First-principles data

According to SCAN+rVV10, In_V in scheelite-type yttrium orthovanadate (1 in every 4 substituted) has a cell spin magnetic moment of 1.999 Bohr magnetons and a maximum spin magnetic moment on a single atom of 0.572 Bohr magnetons. At the GGA-PBEsol level, Sr2UCoO6 in Fm-3m shows a modulus of rigidity (Hill average) of 47.02 GPa, a polycrystalline Young's modulus (Hill) of 126.7 GPa, a stiffness matrix element C11 of 224.6 GPa, a stiffness matrix element C12 of 95.88 GPa, a stiffness matrix element C44 of 38.04 GPa and a max. Γ phonon freq. (computed cell) of 724.5 cm^-1. At the r²SCAN level, Si substituting for Ga (site 5 of 6) in In2Ga6P7As in R3m (1 in 18) shows a computed HOMO-LUMO gap of 0.000 eV. According to r2SCAN+rVV10, neutral V_O in Ba3SiO in No. 74 (30-atom supercell, elemental reference states) has a ΔE_f of 6.72 eV. According to r²SCAN, Li substituting for Sn in AuSnBi in P3m1 (1 in 9) (remark: doubtful) has a N(E) within ~0.4 eV of E_F of 0.506 states/eV per atom. At the GGA-PBEsol level, the (100) surface of Sc2BiO in No. 129 (film thickness 10.5 Å) shows a N(E) within ~0.2 eV of E_F of 0.586 states/eV per atom. According to HSE, B substituting for Si (site 6 of 6) in Si8CGe7 in Cm (1 in 24) has a computed HOMO-LUMO gap of 0.000 eV. At the AM05 level, Hf4PdCu in No. 123 shows a N(E) within ~0.4 eV of E_F of 0.662 states/eV per atom. According to HSE12s, the (110) surface of K3CrH6 in No. 225 (film thickness 11.9 Å) has a magnetization M of 0.30 Bohr magnetons per atom. According to r2SCAN+D3(BJ), Ba_K in K4AuCuAs2 in No. 12 (1 in every 16 substituted) has a computed largest spacing between adjacent energy levels near the Fermi level of 1.245 eV and a computed HOMO-LUMO gap of 0.000 eV. According to r2SCAN+D3(BJ)-ATM, BaMg4GeSi2 in No. 123 has a N(E) within ~0.4 eV of E_F of 0.141 states/eV per atom. According to mBEEF, In2MnHfTiS6 in No. 5 has a magnetization M of 0.45 Bohr magnetons per atom. According to HISS+SOC, Ni2Nb4S8Te3Se in No. 1 (remark: doubtful: it includes the strain energy of another functional's geometry) has a mixing energy relative to NiNb2S4Se2 and NiNb2S4Te2 in the C2/m structure of -1.083 meV per atom. According to GGA-PBEsol, PtNi2PdGe2Si2 in No. 107 has a computed band-gap energy of 0.00 eV. At the HSE level, the (110) surface of Rh4NiIn5 in P4/mmm (4.4 Å film) shows a computed band-gap energy of 0.00 eV. At the GGA-PBEsol level, the (010) surface of In2AlBSb4 in No. 8 (film thickness 4.3 Å) shows an IP of 5.02 eV. At the GGA-PBEsol level, neutral Cd_Pb (site 2 of 4) in Pb4Cd2SnTe7 in No. 8 (42-atom supercell, elemental reference states) shows a ΔE_f of 0.24 eV. According to SCAN+rVV10, neutral V_Mo in ZrMo2N3 in No. 193 (36-atom supercell, elemental reference states) (remark: doubtful: it includes the strain energy of another functional's geometry) has a ΔE_f of 0.87 eV. At the GGA-PBEsol level, TiSiO4 in I41md shows a hole eff. mass (directional harmonic avg.) of 1.539 m0 and a max. Γ phonon freq. (computed cell) of 873.5 cm^-1. At the r²SCAN level, BaSr3O4 in No. 38 (remark: doubtful: two programs disagree under PBEsol) shows a formation energy per atom of -2.78 eV per atom. At the r²SCAN level, neutral V_Ag in silver bismuth telluride in No. 166 (28-atom supercell) shows a mean outward relaxation of the nearest neighbours around the defect of 0.074 angstrom and a largest host-atom relaxation distance of 0.095 angstrom. According to HSE, a (10-11) film of Cr2Rh2C (about 9 Å thick (on the ordered crystal's own axes), with Mo for the outermost Cr) has a computed band-gap energy of 0.00 eV. According to rVV10+SOC, ScTiPt in No. 189 has a N(E) within ~0.4 eV of E_F of 1.028 states/eV per atom. According to HSE, the (10-10) surface of ZrPtSi in P63mc (3.6 Å film) has a computed band-gap energy of 0.00 eV.